Calculations on monoclinic LaRhZn (#12) with r²SCAN yield a Bader partial charge averaged over La sites of 1.35 e, a Bader partial charge averaged over Rh sites of -1.18 e and a Bader partial charge averaged over Zn sites of -0.17 e.